First-principles data

| Formula | Symmetry | Case | Functional | Remark | Result |
|---|---|---|---|---|---|
| layered perovskite Sr₂RuO₄ | I4/mmm | - | BEEF-vdW | - | electronic density of states near the Fermi level (within about 0.4 eV) 0.489 states/eV per atom |
| KNa₂Ag₃P₂ | R-3m | neutral Na vacancy (VNa), 32-atom cell, from the pure elements | PET-OMAD-S (machine-learned potential) | - | formation energy E_f 1.41 eV |
| Hf₃C₂ (11-20) surface | R-3m | 6.5 Å film | HSE06 | - | computed band gap 0.00 eV |
| Cd₂Sn₂PSb₃ | C2 | - | r2SCAN+D3(BJ) | doubtful: it includes the strain energy of another functional's geometry | formation energy per atom -0.06 eV atom⁻¹ |
| HfZrAs₂S₂ (100) surface | Imm2 | 5.3 Å film | HSE06 | - | computed band gap 0.00 eV |
| MgCdS₂ | R3m | - | HSE06 | - | computed band gap 2.78 eV |
| Rb₂PbO₃ (110) surface | Pnma | 7.9 Å film | r²SCAN | - | surface energy σ 0.42 J/m² |
| RhNi₃Ge₄ | Pm | neutral Ge vacancy (VGe) (site 1 of 4), 32-atom cell, from the pure elements | MACE-MPA-0 (machine-learned potential) | - | formation energy E_f 1.94 eV |
| Cd₈Se₇Te | Pm | neutral Te antisite on the Se site (TeSe) (site 2 of 5), 32-atom cell, from the pure elements | r2SCAN+SOC | doubtful: it includes the strain energy of another functional's geometry | formation energy E_f 0.44 eV |
| HfZr₃C₂ | P-3m1 | P at the C position (PC) (next to 6 Zr), 1 in 12 | r²SCAN | doubtful: the average over energy may be far from the value at the Fermi level itself, and can even change the other way | electronic density of states near the Fermi level (within about 0.4 eV) 0.728 states/eV per atom |
| Be₃HgMgZnTe₆ | Cm | - | PBEsol | doubtful | CBM effective mass 0.40 m_e |
| SiP2O7 | P21/c | In substituting for Si, 1 in 4 | HSE12s | doubtful: the k-points may have missed a band edge, or a crossing of bands | computed gap between the highest occupied and lowest unoccupied levels 0.036 eV |
| Cd₃HgSe₂S₂ | Amm2 | - | PET-OMat-S (machine-learned potential) | - | mean atomic volume 28.2 Å³/atom |
| SnPt₇Al₄ | Cm | middle pair | r²SCAN | - | electronic density of states near the Fermi level (within about 0.4 eV) 0.304 states/eV per atom |
| V2Mo5 | C2/m | (001) surface, 6.8 Å film | r²SCAN | - | mean nearest-neighbour distance 2.536 Å; extent of the slab's atomic coordinates along the surface normal 5.562 Å; min. internuclear distance 2.476 Å |
| Pb3S2Se | P4/mmm | - | vdW-DF | - | computed largest spacing between adjacent energy levels near the Fermi level 0.540 eV; computed gap between the highest occupied and lowest unoccupied levels 0.540 eV |